rVV10 run on zirconium tantalum telluride (Zr₂TaTe₆) in C2/m, No. 12 finished: density of electronic states g(E) within roughly 0.4 eV on either side of the Fermi level = 0.505 states/eV per atom
r2SCAN+SOC run on tantalum titanium vanadium carbide (Ta₃Ti₂VC₆) in P-1, No. 2, neutral N interstitial (Nᵢ), 24-atom cell finished: density of electronic states g(E) within roughly 0.4 eV on either side of the Fermi level = 0.331 states/eV per atom